DFT results

Formula & Space group & Functional & Result \\
\hline
Ba2PuS6Th & P21/c, #14 & r2SCAN+rVV10 & modulus of the Pu atomic spin moment with SO coupling 3.74 μB; total ms (with SOC) 3.84 μB per formula unit \\
Ge4PtSr2Zn3 & P-4m2, #115 & r²SCAN & N_4d(EF) of Sr in states/(eV·Sr atom) 0.28; N_5d(EF) of Pt in states/(eV·Pt atom) 0.38; N_3d(EF) of Zn in states/(eV·Zn atom) 0.014; N_4s(EF) of Ge in states/(eV·Ge atom) 0.042; N_4p(EF) of Ge in states/(eV·Ge atom) 0.38 \\
Ag6Mg2Zn3 & C2/m, #12 & r²SCAN & lightness (L*) 87; a* value 5; CIELAB yellow-blue coordinate b* 0.00; chroma (C*ab) 5 \\
Ca2Cu3Ga4Zn & P-4m2, #115 & r²SCAN & mean net atomic charge of Ca from Bader analysis 1.40 e; mean net atomic charge of Cu from Bader analysis -0.56 e; mean net atomic charge of Zn from Bader analysis -0.17 e; mean net atomic charge of Ga from Bader analysis -0.24 e \\
NiPPd & P-62m, #189 & r²SCAN & plasma energy ħω_p 3.90 eV; root-mean-square Fermi velocity 3.41 ×10⁵ m/s; resistivity–mean free path product (ρλ) 12.6 ×10⁻¹⁶ Ω m²; plasma frequency along the direction where it is lowest 3.85 eV; maximum Drude plasma frequency 3.92 eV; resistivity × MFP along the best axis 12.4 ×10⁻¹⁶ Ω m² \\
PbAu2F8 & I422 & r2SCAN shifted to the HSE06 gap & refractive index for 589 nm light polarised normal to the c axis 1.70; refractive index along the c axis at 589 nm 1.83 \\
LaPSe & Pnma, #62 & r2SCAN+rVV10 & hole effective mass along a 1.3 m0; hole effective mass along b 5.3 m0; hole effective mass along c 11 m0 \\
Ge2Mn3SiTi3 & P-62m, #189 & r²SCAN & Js 0.67 T; spin polarisation at the Fermi level 45 % \\
Nb2PtS5 & C2/m, #12 & r²SCAN & dNN(Pt–S) 2.33 Å; dNN(Nb–S) 2.45 Å \\
B18Ba2Ca & P4/mmm, #123 & r²SCAN & ε2^inter(3 eV) 5.8; ε2^inter(5 eV) 7.8 \\
AlCa17Mg11 & Cm, #8 & r²SCAN & formation energy per atom -0.04 eV atom⁻¹ \\
Cs2Y2PaSe6 & C2/m & r2SCAN+rVV10 shifted to the HSE06 gap & n∞ 2.15; ion-clamped dielectric constant 4.64; index of refraction at 589 nm 2.34; long-wavelength refractive-index anisotropy 0.130; optical birefringence at 589 nm 0.279; photon energy at which the direct absorption coefficient reaches 1 μm⁻¹ 2.15 eV \\
Ga2LaPtSi & I4mm, #107 & r²SCAN & resistivity–mean free path product along the worst axis 21.0 ×10⁻¹⁶ Ω m² \\
GeN2SnTi4 & P-6m2, #187 & r²SCAN & bulk modulus K 165 GPa \\
BaPd3Si2 & C2/m, #12 & r²SCAN & average atomic basin volume of barium from Bader analysis 25.3 Å³; average atomic basin volume of palladium from Bader analysis 19.1 Å³; average atomic basin volume of silicon from Bader analysis 15.9 Å³ \\
MnNpO5Pb & P-1, #2 & r2SCAN+U & formation energy per atom -2.33 eV atom⁻¹ \\